Computed values

r²SCAN+rVV10 gives CsOsP (space group P4/nmm) a density of states at the Fermi energy including spin-orbit interaction of 0.43 per eV per atom.